First-principles data

C dangling bond (backed by three Si) with added NH2 near the interface of SiO2 on the polar faces of 4H-SiC, at a depth of 0.9 Å in 4H-SiC, measured from interface 2 between its C face (0001̄) and SiO₂ / TASK (remark: one site in one model; a lower structure may be missing; the same calculation in HSE06 missed its lab check) / Fermi level above the 4H-SiC VBM at which charge states +1 and 0 have equal formation energy 0.33 eV